{"compound": "triclinic Am2(C2O4)3·6H2O", "space_group": "P-1", "method": "r2SCAN+rVV10", "Am 6d orbital occupancy per atom": 1.1, "DOS-weighted average of E − E_VBM over occupied Am 6d states [eV]": -5.80, "Am 5f orbital occupancy per atom": 6.1, "DOS-weighted average of E − E_VBM over occupied Am 5f states [eV]": -0.57, "H 1s orbital occupancy per atom": 0.4, "DOS-weighted average of E − E_VBM over occupied H 1s states [eV]": -8.58}
{"compound": "CaYB12", "space_group": "Fm-3m", "method": "DFT (r2SCAN)", "Fermi-level density of states [per eV per atom]": 0.069}
{"compound": "BiCrS2", "space_group": "R-3m", "method": "DFT (r2SCAN)", "ε_1 at 633 nm": 9.8, "Im(ε) at 633 nm": 10}
{"compound": "AlB2Fe2 MAB phase", "method": "DFT (r2SCAN)", "electric field gradient (EFG) V_zz at boron nuclei [×10²¹ V/m²]": -0.46, "EFG asymmetry parameter η at the B site": 0.55, "magnitude of C_Q(B) [MHz]": 0.453, "highest nuclear quadrupole resonance frequency of boron [MHz]": 0.237}
{"compound": "monoclinic In5Pt2Y4", "space_group": "P2/m", "method": "DFT (r2SCAN)", "R(450 nm) [%]": 48, "R(550 nm) [%]": 54, "R(633 nm) [%]": 56, "R(650 nm) [%]": 57}
{"compound": "hexagonal AlHf4N2Sn", "space_group": "P-6m2", "method": "DFT (r2SCAN)", "total DOS at the Fermi energy calculated with SOC [per eV per atom]": 0.33}
{"compound": "orthorhombic MnO9P3Rb", "space_group": "Pnma", "method": "r2SCAN+U", "nearest-neighbour P–O distance [angstrom]": 1.47, "nearest-neighbour Mn–O distance [angstrom]": 2.12, "nearest-neighbour Rb–O distance [angstrom]": 2.94}
{"compound": "monoclinic Ge3Sc2Zn2", "space_group": "C2/m", "method": "DFT (r2SCAN)", "CIELAB lightness L*": 76, "CIE 1976 a* coordinate": 2, "b*": 0.00, "CIELAB chroma": 2}